First-principles data

[HSE06, on the structure from r2SCANh] LiNbO3-type ZnTiO3: ion-clamped dielectric constant from the HSE06 hybrid functional = 4.96
[HSE06, on the structure from r2SCAN+rVV10] 2H-MoSe2: ion-clamped dielectric constant from the HSE06 hybrid functional = 12.46 [measured: electronic permittivity = 17.1 (2H, in the basal plane, infrared reflectivity)]